Relaxed structures from a DFT study of N on O's site near the interface of amorphous Al2O3 on amorphous InGa3Zn2O8

They can include metastable forms and reference structures, such as a clean host or a free molecule. Learned potentials proposed many of the starting structures, and made any amorphous part.

A periodic cell (Al52Ga30In10NO157Zn20, charge +4, net moment 1 μB), relaxed in HSE06:
270
Lattice="11 0 0 0 11 0 0 0 25.3497" pbc="T T T"
Ga 8.258 3.922 0.188
O 7.805 9.398 0.2
O 5.46 7.137 0.335
O 0.25 9.913 0.281
In 2.477 3.868 0.379
Zn 7.243 0.283 0.565
Zn 3.557 0.686 0.686
Ga 5.487 5.24 0.906
Ga 3.418 7.309 0.92
Ga 9.536 9.133 0.911
O 8.857 5.514 1.005
O 3.634 5.441 1.068
O 1.504 7.716 1.129
O 5.821 3.237 1.172
In 10.923 6.202 1.191
O 8.962 2.89 1.554
Zn 10.895 2.898 1.64
O 0.339 1.026 1.724
O 2.968 2.313 1.685
O 3.268 10.157 1.801
Zn 1.445 9.647 1.866
O 6.234 0.38 2.232
O 8.975 10.518 2.17
O 0.665 4.508 2.328
O 9.834 7.795 2.277
Ga 6.032 2.14 2.606
Zn 8.228 6.451 2.63
O 5.957 5.576 2.717
O 3.962 7.787 2.683
O 7.175 8.043 2.935
Ga 10.297 0.388 3.094
Zn 8.649 3.745 3.193
Ga 5.6 7.321 3.395
In 7.3 10.02 3.447
Ga 2.799 2.026 3.467
Ga 3.881 9.945 3.49
O 0.376 9.84 3.563
O 4.631 2.589 3.848
O 7.289 2.508 3.897
Zn 4.761 4.634 3.883
O 0.9 6.758 3.865
Ga 10.654 8.094 3.911
Ga 1.2 4.856 4.048
O 2.912 0.398 4.248
O 8.665 5.319 4.194
Zn 2.767 7.135 4.159
O 10.019 1.799 4.282
O 5.446 9.692 4.416
O 1.718 2.966 4.592
O 3.058 5.228 4.59
O 2.995 8.87 4.956
O 8.552 10.689 5.013
Ga 8.3 1.552 5.132
Zn 1.576 10.228 5.059
O 5.231 7.149 5.222
Ga 5.412 2.482 5.551
O 5.894 4.265 5.618
O 10.081 8.138 5.619
Zn 10.793 2.867 5.809
O 0.478 4.749 5.807
Ga 4.593 8.772 5.958
O 6.619 1.215 6.076
In 7.864 5.002 6.082
O 8.759 2.905 6.43
In 2.403 3.983 6.469
Zn 4.88 5.798 6.54
Zn 10.843 6.484 6.576
In 9.146 9.616 6.74
O 3.978 2.354 6.78
O 1.083 10.449 6.852
O 4.501 10.403 6.988
Zn 2.293 0.879 7.255
O 7.15 9.242 7.333
Ga 6.275 10.837 7.252
O 9.194 5.859 7.35
O 1.096 2.467 7.454
O 1.378 7.226 7.54
O 3.53 5.114 7.707
O 6.421 5.818 7.773
O 4.334 8.01 7.784
Ga 1.075 8.954 7.944
O 9.157 0.329 8.134
In 8.172 2.184 8.339
O 10.26 8.911 8.417
Ga 4.59 1.977 8.503
Zn 2.92 6.716 8.647
O 6.25 1.155 8.65
Ga 3.975 9.739 8.711
In 6.255 7.794 8.789
O 3.334 0.746 8.954
Zn 9.019 5.148 9.076
Ga 0.517 2.63 9.211
Ga 5.783 4.796 9.216
O 9.806 3.232 9.334
O 2.251 9.414 9.289
O 7.399 3.885 9.487
O 4.631 3.346 9.701
O 5.512 9.628 9.747
Ga 9.614 7.887 9.768
Ga 9.724 0.014 9.89
O 7.908 7.26 9.904
O 1.622 3.916 9.998
O 5.028 6.271 10.007
O 0.336 0.995 10.237
O 10.268 6.244 10.252
Zn 2.26 0.11 10.494
Zn 6.362 0.226 10.551
O 8.276 1.036 10.599
O 2.389 6.936 10.738
Ga 3.19 3.35 10.866
O 9.782 9.412 10.907
In 0.911 5.5 11.17
In 8.766 2.957 11.255
O 2.525 1.821 11.612
Ga 4.356 6.413 11.729
Zn 7.761 6.429 11.689
Ga 2.257 8.318 12.03
O 2.803 10.019 11.982
O 5.372 0.851 12.098
O 10.664 3.187 12.122
O 3.539 4.701 12.062
O 8.218 4.648 12.239
Ga 0.83 1.745 12.304
O 6.023 6.961 12.4
Ga 9.899 8.916 12.681
O 10.782 0.14 12.902
O 0.578 8.101 12.927
O 8.437 7.874 13
O 3.527 7.436 13.068
Zn 4.369 10.329 13.06
O 0.547 5.441 13.233
Ga 6.116 1.841 13.391
O 7.973 2.127 13.553
O 5.962 3.66 13.629
Ga 6.682 8.182 13.596
Al 0.03 3.87 13.834
Al 7.758 4.076 13.832
Zn 4.131 4.221 13.791
O 6.246 9.964 13.87
O 1.073 2.443 14.007
N 10.23 0.14 14.088
Al 0.654 6.88 14.251
O 9.773 9.899 14.351
O 9.453 3.702 14.686
O 3.42 9.371 14.75
O 7.509 5.564 14.824
Al 3.74 7.561 14.944
Ga 9.122 1.583 15.01
O 5.449 1.365 15.119
O 4.196 5.719 15.124
O 2.057 6.772 15.247
O 5.813 7.575 15.174
O 10.312 7.196 15.334
O 3.235 3.42 15.449
Al 6.319 10.832 15.426
O 0.772 4.258 15.729
Al 5.882 5.761 15.676
Al 2.307 10.266 15.694
Al 1.472 2.46 15.765
Al 8.715 6.491 15.804
O 7.962 0.377 15.936
Al 2.513 5.117 15.863
O 2.35 0.958 15.971
O 8.332 8.256 16.121
Al 10.059 8.867 16.094
O 0.723 9.562 16.121
O 10.595 1.946 16.242
Al 4.736 2.689 16.185
Al 9.993 3.675 16.501
O 5.844 4.081 16.487
O 5.691 9.734 16.614
Al 6.665 8.211 16.75
O 8.17 2.784 16.938
O 9.046 5.156 16.933
O 3.982 7.658 17.07
O 6.805 6.347 17.171
Al 7.392 4.33 17.355
O 2.885 10.136 17.433
Al 7.941 1.153 17.584
O 2.583 5.247 17.612
O 4.353 1.92 17.686
O 1.636 2.596 17.727
Al 4.36 9.26 17.67
Al 2.717 1.069 17.93
Al 1.143 9.546 17.91
O 10.261 9.064 18.134
Al 2.897 6.871 18.238
O 10.418 3.511 18.28
O 6.543 0.53 18.398
Al 10.96 1.779 18.369
Al 1.26 4.295 18.449
O 1.475 7.905 18.367
O 0.983 0.217 18.5
O 9.415 0.772 18.455
O 6.864 8.469 18.499
O 0.195 5.715 18.624
Al 7.308 6.775 18.95
Al 9.535 5.035 19.019
Al 10.801 7.381 19.046
O 7.611 4.671 19.073
O 9.046 6.829 19.097
Al 5.168 1.439 19.255
O 4.652 9.389 19.387
Al 9.522 10.253 19.353
O 3.411 0.83 19.647
Al 6.419 9.892 19.616
O 3.587 6.702 19.854
O 0.531 1.906 20.142
O 1.955 4.221 20.12
O 6.072 6.301 20.104
O 6.046 2.768 20.169
O 8.065 10.158 20.246
Al 1.044 0.19 20.428
Al 6.237 4.548 20.515
O 2.067 9.713 20.478
O 5.679 0.326 20.667
O 9.862 4.714 20.726
Al 3.786 10.32 20.729
O 10.526 10.319 20.745
O 0.189 7.451 20.762
Al 3.015 5.42 20.902
Al 5.034 7.509 20.942
Al 1.326 2.977 21.24
O 6.327 8.75 21.23
O 4.449 4.494 21.411
Al 6.683 1.641 21.52
Al 1.733 8.177 21.518
Al 0.131 5.789 21.626
O 3.654 8.466 21.781
O 8.323 2.356 21.927
Al 7.691 9.633 21.902
O 7.235 4.836 22.021
O 1.911 6.3 21.956
Al 8.902 4.187 22.121
O 1.04 0.443 22.221
O 2.706 2.412 22.233
O 0.522 4 22.398
O 3.909 10.947 22.506
Al 4.188 3.251 22.626
Al 10.671 10.222 22.573
O 5.147 6.719 22.739
O 9.158 9.066 22.707
O 7.147 0.142 22.774
O 5.635 2.265 22.847
O 9.847 5.952 22.874
Al 2.487 0.818 23.042
O 0.872 8.882 23.019
Al 6.562 5.839 23.32
Al 4.235 8.1 23.417
Al 8.693 1.67 23.536
Al 9.3 7.47 23.531
Al 5.428 10.964 23.451
O 10.038 0.544 23.88
O 9.301 3.576 23.895
O 7.581 7.176 23.9
O 5.494 9.242 23.987
Al 0.06 3.984 24.059
O 4.081 3.451 24.379
O 2.934 8.046 24.569
O 2.128 0.544 24.7
O 6.577 4.65 24.704
O 7.53 1.986 24.848
Al 5.728 2.608 24.756
Al 1.085 8.423 24.756
O 5.215 0.84 24.982
O 0.927 5.171 24.995
O 10.299 7.743 24.965
Al 6.619 8.255 24.962
O 0.587 2.62 25.055
Al 0.428 0.764 25.235

A periodic cell (Al52Ga30In10NO157Zn20, charge +3, net moment 2 μB), relaxed in HSE06:
270
Lattice="11 0 0 0 11 0 0 0 25.3497" pbc="T T T"
Ga 8.267 3.948 0.203
O 7.797 9.359 0.192
O 0.241 9.904 0.264
In 2.471 3.895 0.387
O 5.501 7.159 0.519
Zn 7.382 0.275 0.611
Zn 3.541 0.699 0.708
Ga 5.483 5.232 0.923
Ga 3.439 7.331 0.934
Ga 9.533 9.112 0.891
O 8.892 5.52 1.031
O 3.633 5.457 1.091
O 1.505 7.723 1.142
O 5.769 3.212 1.161
In 10.94 6.212 1.203
O 8.965 2.889 1.536
Zn 10.904 2.888 1.648
O 0.328 1.012 1.721
O 2.934 2.323 1.681
O 3.27 10.141 1.784
Zn 1.439 9.668 1.853
O 8.96 10.543 2.109
O 6.249 0.369 2.208
O 0.68 4.507 2.314
O 9.846 7.815 2.287
Ga 6.041 2.127 2.582
Zn 8.248 6.463 2.642
O 5.986 5.555 2.731
O 3.958 7.809 2.714
O 7.205 8.04 2.988
Ga 10.275 0.381 3.095
Zn 8.676 3.765 3.179
Ga 5.612 7.309 3.37
In 7.302 10.026 3.449
Ga 2.818 2.022 3.459
Ga 3.889 9.908 3.473
O 0.382 9.857 3.558
O 7.311 2.527 3.847
O 4.646 2.584 3.825
Zn 4.787 4.625 3.887
O 0.914 6.77 3.862
Ga 10.677 8.112 3.914
Ga 1.218 4.863 4.027
O 2.939 0.386 4.214
O 10.044 1.852 4.226
O 8.715 5.333 4.191
Zn 2.784 7.136 4.201
O 5.457 9.692 4.406
O 3.071 5.22 4.546
O 1.732 2.961 4.574
O 8.658 10.712 4.918
O 3.006 8.876 4.984
Zn 1.6 10.253 5.048
Ga 8.336 1.576 5.081
O 5.232 7.145 5.202
Ga 5.46 2.476 5.511
O 5.941 4.255 5.598
O 10.141 8.182 5.638
Zn 10.839 2.878 5.779
O 0.516 4.763 5.783
O 6.649 1.16 5.933
Ga 4.623 8.771 5.956
In 7.919 5.023 6.084
O 8.792 2.934 6.372
In 2.458 3.982 6.416
Zn 4.953 5.793 6.537
Zn 10.905 6.499 6.554
O 4.032 2.357 6.735
In 9.245 9.688 6.715
O 1.106 10.507 6.832
O 4.573 10.404 6.976
Ga 6.346 10.853 7.187
Zn 2.357 0.894 7.276
O 9.272 5.881 7.33
O 7.257 9.281 7.306
O 1.175 2.502 7.41
O 1.399 7.313 7.491
O 3.546 5.153 7.631
O 6.525 5.822 7.716
O 4.435 8.021 7.793
Ga 1.139 9.026 7.945
O 9.279 0.412 7.98
In 8.319 2.243 8.313
O 6.36 1.222 8.528
Ga 4.679 2.01 8.451
Zn 2.937 6.731 8.58
O 10.349 9.137 8.567
Ga 4.083 9.758 8.72
In 6.37 7.813 8.763
O 3.448 0.774 8.935
Zn 9.22 5.237 9.089
Ga 0.626 2.7 9.17
Ga 5.96 4.819 9.214
O 2.345 9.475 9.242
O 9.934 3.324 9.29
O 7.547 3.904 9.472
O 4.742 3.413 9.599
O 5.646 9.7 9.732
Ga 9.911 10.998 9.725
O 8.05 7.341 9.876
Ga 9.745 8.005 9.901
O 1.703 3.941 10.041
O 0.478 1.023 10.092
O 5.38 6.296 10.069
O 10.471 6.365 10.201
Zn 6.616 0.309 10.379
O 8.459 1.098 10.403
Zn 2.317 0.103 10.465
O 2.708 6.787 10.527
Ga 3.339 3.426 10.804
O 9.844 9.543 11.017
In 8.804 3.009 11.216
In 1.126 5.67 11.153
O 2.715 1.86 11.518
Ga 4.261 6.534 11.62
Zn 7.59 6.551 11.612
O 5.722 1.08 11.933
O 3.125 10.02 11.887
O 3.717 4.703 12.048
O 10.658 3.191 12.089
O 8.186 4.752 12.14
Ga 1.03 1.969 12.188
O 5.901 7.115 12.401
Zn 4.765 10.55 12.543
Ga 9.801 9.09 12.806
N 0.515 0.181 12.906
O 8.349 7.973 12.976
Ga 2.366 8.808 12.96
O 0.548 8.242 13.103
O 0.537 5.479 13.157
O 3.39 7.309 13.151
Ga 6.395 1.839 13.437
O 8.237 1.762 13.463
O 6.17 3.641 13.689
Ga 6.614 8.206 13.657
Al 10.971 3.919 13.787
Zn 4.278 4.215 13.77
Al 7.808 4.374 13.796
O 1.256 10.773 13.788
O 1.203 2.631 13.895
O 6.128 10.006 13.877
Al 0.583 6.85 14.248
O 9.582 10.075 14.372
O 9.373 3.996 14.588
Ga 9.166 0.883 14.803
O 7.403 5.753 14.819
O 2.999 9.166 14.76
Al 3.635 7.444 15.032
O 5.454 1.408 15.078
O 4.161 5.665 15.15
O 5.691 7.625 15.221
O 1.946 6.65 15.295
O 10.189 7.192 15.257
O 3.234 3.379 15.409
Al 6.164 10.83 15.46
Al 1.992 10.282 15.638
Al 1.378 2.433 15.671
O 0.7 4.179 15.727
Al 5.818 5.802 15.741
Al 9.863 8.934 15.739
O 10.421 1.842 15.835
Al 2.439 5 15.821
Al 8.658 6.486 15.869
O 7.826 0.241 16.001
O 2.247 0.95 15.987
Al 4.706 2.688 16.169
O 8.243 8.257 16.151
O 0.447 9.59 16.211
Al 9.756 3.508 16.367
O 5.786 4.098 16.512
O 5.512 9.734 16.645
Al 6.577 8.243 16.785
O 8.921 5.091 16.944
O 8.069 2.743 16.962
O 3.85 7.618 17.035
O 6.71 6.391 17.216
Al 7.303 4.268 17.408
O 2.703 10.099 17.39
Al 7.896 1.109 17.573
O 2.5 5.16 17.571
O 4.288 1.889 17.651
O 1.499 2.529 17.719
Al 4.162 9.226 17.655
Al 2.619 1.032 17.887
Al 0.933 9.52 17.954
Al 2.722 6.808 18.141
O 10.31 3.429 18.183
O 1.363 7.874 18.332
O 6.486 0.509 18.41
Al 1.152 4.255 18.386
O 10.209 9.054 18.448
O 9.37 0.773 18.476
Al 10.912 1.767 18.532
O 6.814 8.497 18.528
O 0.903 0.199 18.588
O 0.109 5.68 18.618
Al 9.46 4.989 18.981
Al 7.235 6.774 18.967
O 7.503 4.66 19.107
O 8.964 6.771 19.104
Al 10.699 7.373 19.077
Al 5.1 1.449 19.23
O 4.553 9.272 19.399
Al 9.466 10.284 19.464
O 3.344 0.807 19.6
Al 6.375 9.929 19.604
O 3.475 6.695 19.729
O 1.897 4.208 20.073
O 5.957 6.335 20.097
O 0.485 1.905 20.234
O 5.981 2.743 20.175
O 7.981 10.222 20.307
Al 0.998 0.17 20.505
Al 6.144 4.56 20.526
O 2.04 9.706 20.548
O 5.545 0.299 20.634
Al 4.87 7.697 20.574
O 9.817 4.656 20.698
Al 3.749 10.382 20.73
Al 2.967 5.429 20.832
O 0.13 7.421 20.784
O 10.445 10.399 20.865
O 6.241 8.741 21.202
Al 1.336 2.997 21.255
O 4.386 4.499 21.348
Al 1.683 8.143 21.536
Al 6.603 1.611 21.55
Al 0.087 5.753 21.606
O 3.624 8.323 21.768
O 8.271 2.321 21.942
O 1.87 6.265 21.923
Al 7.601 9.602 21.927
O 7.19 4.831 22.008
Al 8.843 4.159 22.092
O 2.713 2.415 22.237
O 1.033 0.434 22.292
O 0.508 4.003 22.398
O 3.869 10.903 22.521
Al 4.166 3.319 22.641
Al 10.627 10.222 22.643
O 9.089 9.055 22.732
O 6.999 0.101 22.756
O 5.624 2.36 22.849
O 9.809 5.925 22.859
O 0.827 8.853 23.031
Al 2.488 0.831 23.077
O 5.036 6.479 23.093
Al 6.56 5.784 23.366
Al 4.215 7.954 23.393
Al 9.28 7.448 23.532
Al 5.359 10.845 23.51
Al 8.7 1.718 23.564
O 9.998 0.543 23.916
O 9.278 3.565 23.884
O 7.573 7.135 23.923
O 5.455 9.137 23.986
Al 0.041 3.995 24.056
O 4.058 3.469 24.395
O 2.923 8.038 24.575
O 2.116 0.558 24.729
Al 5.703 2.572 24.749
O 6.628 4.623 24.761
Al 1.087 8.406 24.762
O 7.508 1.935 24.855
O 5.144 0.83 24.952
O 0.556 2.625 25.049
O 0.916 5.179 24.988
O 10.292 7.722 24.964
Al 6.6 8.204 24.984
Al 0.415 0.769 25.242

A periodic cell (Al52Ga30In10O158Zn20), relaxed in r2SCAN:
270
Lattice="11 0 0 0 11 0 0 0 25.3497" pbc="T T T"
Ga 8.271 3.929 0.218
O 7.864 9.411 0.165
O 0.28 9.928 0.267
In 2.465 3.902 0.443
O 5.464 7.153 0.352
Zn 7.575 0.371 0.679
Zn 3.582 0.674 0.722
Ga 5.491 5.255 0.927
Ga 9.579 9.122 0.898
O 8.908 5.517 0.986
Ga 3.421 7.358 0.974
O 3.64 5.479 1.119
O 5.833 3.26 1.174
O 1.519 7.754 1.152
In 10.982 6.207 1.25
O 8.978 2.852 1.544
O 3.022 2.308 1.672
Zn 10.909 2.86 1.737
O 3.312 10.039 1.674
O 0.372 0.989 1.781
Zn 1.443 9.737 1.904
O 6.268 0.379 2.137
O 8.998 10.59 2.068
O 0.804 4.461 2.272
O 9.85 7.812 2.272
Ga 6.027 2.121 2.59
Zn 8.252 6.426 2.629
O 5.991 5.588 2.724
O 3.972 7.79 2.746
O 7.19 8.047 2.834
Ga 10.281 0.357 3.188
Zn 8.741 3.649 3.256
Ga 5.642 7.333 3.427
Ga 3.876 9.826 3.411
In 7.305 10.03 3.406
Ga 2.837 2.017 3.46
O 0.406 9.834 3.597
O 0.958 6.727 3.744
O 4.656 2.556 3.845
O 7.296 2.467 3.876
Zn 4.793 4.607 3.871
Ga 10.714 8.071 3.905
Ga 1.274 4.824 4.036
O 2.899 0.32 4.064
O 8.741 5.298 4.144
O 10.016 1.927 4.206
Zn 2.781 7.136 4.291
O 5.46 9.674 4.339
O 1.747 2.958 4.554
O 3.112 5.233 4.62
O 8.74 10.705 4.82
O 3.018 8.887 5.009
Ga 8.321 1.54 5.143
Zn 1.678 10.34 5.146
O 5.284 7.184 5.242
O 5.928 4.274 5.539
Ga 5.488 2.458 5.562
O 10.014 7.992 5.551
Zn 10.762 2.924 5.826
O 0.518 4.76 5.767
In 7.871 5.038 6.046
Ga 4.675 8.838 5.988
O 6.679 1.135 6.062
O 8.762 2.943 6.38
In 2.451 3.914 6.508
Zn 4.887 5.781 6.475
Zn 10.803 6.405 6.581
In 9.128 9.555 6.625
O 4.045 2.448 6.722
O 0.735 10.303 6.756
O 4.563 10.447 6.985
O 7.082 9.127 7.147
O 1.001 2.552 7.428
O 9.167 5.857 7.38
Ga 6.357 10.809 7.393
O 1.394 7.091 7.484
O 3.638 5.089 7.765
O 6.384 5.798 7.763
O 4.261 8.043 7.781
Zn 1.497 0.667 7.867
Ga 0.981 8.795 7.874
O 8.79 0.263 7.984
In 8.014 2.285 8.285
O 10.169 8.789 8.323
Ga 4.399 1.915 8.444
O 6.124 1.222 8.653
Zn 2.965 6.724 8.671
In 6.19 7.782 8.746
Ga 3.889 9.816 8.692
O 3.159 0.697 8.965
Ga 5.502 4.748 9.114
Zn 8.65 5.293 9.106
Ga 0.355 2.781 9.192
O 2.112 9.431 9.168
O 9.65 3.378 9.297
O 0.262 0.918 9.545
O 7.189 3.921 9.561
O 5.548 9.711 9.598
Ga 9.598 0.038 9.69
O 4.442 3.258 9.709
Ga 9.48 7.913 9.746
O 7.811 7.173 9.876
O 1.542 3.922 10.042
O 4.951 6.287 10.002
O 10.079 6.288 10.381
Zn 6.324 0.292 10.507
O 8.21 1.067 10.509
O 2.348 6.988 10.623
Zn 2.005 10.986 10.631
O 9.523 9.486 10.752
Ga 3.069 3.252 10.955
In 0.873 5.629 11.031
In 8.622 2.997 11.169
O 2.373 1.733 11.677
O 3.236 9.833 11.671
Ga 4.551 6.33 11.788
Zn 8.044 6.481 11.776
Ga 2.38 8.291 11.97
O 5.42 0.922 12.114
O 10.517 2.771 12.08
O 3.595 4.658 12.072
O 0.494 10.705 12.085
O 8.405 4.653 12.361
O 6.206 6.909 12.432
Ga 10.22 9.307 12.473
Ga 0.763 1.422 12.596
O 0.684 8.058 12.831
Zn 4.516 10.304 12.95
O 3.619 7.361 13.036
O 8.617 8.046 12.964
O 0.522 5.319 13.116
Ga 6.149 1.883 13.431
Al 10.827 3.766 13.517
O 6.002 3.707 13.648
Ga 6.85 8.214 13.575
O 7.986 2.148 13.778
Zn 4.135 4.218 13.814
Al 7.815 4.069 13.914
O 6.271 9.979 13.884
O 0.998 2.553 14.076
Al 0.668 6.783 14.091
O 9.731 9.982 14.203
O 10.407 0.273 14.429
O 9.537 3.857 14.728
O 3.326 9.338 14.719
O 7.518 5.561 14.881
Al 3.733 7.553 14.888
Ga 9.143 1.457 15.127
O 5.451 1.389 15.157
O 4.223 5.735 15.156
O 2.044 6.713 15.157
O 10.321 7.12 15.167
O 5.876 7.607 15.161
Al 6.306 10.845 15.438
O 3.242 3.429 15.478
Al 10.035 8.862 15.626
Al 5.901 5.803 15.709
Al 2.214 10.25 15.668
Al 1.448 2.499 15.817
Al 8.777 6.455 15.787
Al 2.538 5.133 15.911
O 7.944 0.287 16.037
O 2.277 0.951 15.953
O 0.857 4.293 16.103
O 8.4 8.231 16.107
O 0.628 9.498 16.141
Al 4.742 2.706 16.217
O 10.591 1.996 16.33
Al 10.083 3.749 16.502
O 5.832 4.109 16.539
O 5.673 9.744 16.621
Al 6.707 8.243 16.742
O 8.117 2.748 16.961
O 9.043 5.165 16.986
O 3.985 7.674 17.066
O 6.792 6.391 17.22
Al 7.399 4.303 17.386
O 2.829 10.134 17.414
Al 7.923 1.135 17.642
O 4.335 1.892 17.695
O 2.683 5.279 17.665
Al 4.323 9.284 17.653
O 1.655 2.564 17.8
Al 2.681 1.034 17.942
Al 1.033 9.525 17.931
O 10.403 3.525 18.327
Al 2.929 6.908 18.263
O 6.517 0.517 18.448
Al 10.95 1.798 18.403
Al 1.256 4.332 18.352
O 1.506 7.914 18.402
O 10.313 9.073 18.442
O 0.965 0.214 18.539
O 9.397 0.794 18.531
O 6.927 8.53 18.502
O 0.191 5.753 18.629
Al 9.547 5.037 19.047
Al 7.316 6.826 18.959
O 7.613 4.637 19.106
Al 10.794 7.415 19.108
O 9.037 6.813 19.184
Al 5.135 1.438 19.278
O 4.647 9.401 19.379
Al 9.524 10.288 19.462
Al 6.418 9.917 19.625
O 3.385 0.822 19.672
O 3.608 6.742 19.887
O 1.933 4.256 20.097
O 6.087 6.32 20.107
O 0.522 1.915 20.189
O 6.03 2.764 20.176
O 8.04 10.218 20.317
Al 1.046 0.206 20.479
Al 6.254 4.555 20.499
O 2.062 9.722 20.54
O 5.64 0.328 20.699
O 9.89 4.703 20.755
O 0.203 7.443 20.825
Al 3.792 10.322 20.762
Al 3.011 5.431 20.882
O 10.501 10.408 20.865
Al 5.04 7.506 20.964
Al 1.345 3.009 21.234
O 6.332 8.748 21.248
O 4.456 4.521 21.384
Al 6.661 1.642 21.546
Al 1.745 8.187 21.559
Al 0.156 5.783 21.664
O 3.679 8.48 21.815
O 8.32 2.354 21.929
O 7.245 4.851 22.019
O 1.947 6.301 21.988
Al 7.682 9.643 21.95
Al 8.903 4.19 22.128
O 2.74 2.442 22.226
O 1.074 0.471 22.281
O 0.566 4.013 22.432
O 3.921 10.955 22.546
Al 4.198 3.317 22.642
Al 10.689 10.256 22.646
O 9.159 9.077 22.748
O 7.113 0.153 22.805
O 5.164 6.709 22.753
O 5.664 2.366 22.853
O 9.848 5.953 22.895
Al 2.524 0.864 23.083
O 0.89 8.898 23.05
Al 6.585 5.843 23.335
Al 4.256 8.082 23.45
Al 8.709 1.706 23.548
Al 5.423 10.943 23.523
Al 9.312 7.473 23.558
O 10.035 0.566 23.923
O 9.313 3.574 23.888
O 7.59 7.182 23.926
O 5.505 9.229 24.026
Al 0.072 3.999 24.091
O 4.08 3.535 24.391
O 2.943 8.024 24.576
O 2.141 0.592 24.735
O 6.601 4.664 24.713
Al 5.718 2.631 24.765
Al 1.112 8.427 24.783
O 7.537 1.994 24.856
O 5.143 0.912 24.952
O 0.943 5.217 24.982
O 10.333 7.739 24.972
Al 6.648 8.269 25.015
O 0.568 2.639 25.104
Al 0.448 0.788 25.283
